First-principles data

With MACE-MPA-0 (machine-learned potential), we obtain for Ag4 Cd1 La2 Tl1 (P4/mmm, tetragonal) an average volume per atom of 24.6 Å³ per atom.
With PBE+D3, we obtain for Zn2SeTe (P3m1) (-1% biaxial strain in the (11-20) plane) an E_strain of 1.609 meV per atom and a mean in-plane stress σ∥ (positive = tensile) of -0.838 GPa.
With PBE+D3(BJ), we obtain for S6 Sn2 V1 (P-3m1, trigonal) a net spin moment of 0.11 μ_B/atom.
Calculations on Pb4 Sn1 Te5 (C2/m, monoclinic) (+1% biaxial strain in the (100) plane, other dimensions held) with GGA-PBEsol yield an E_strain of 2.053 meV per atom and a mean in-plane stress σ∥ (positive = tensile) of 1.011 GPa.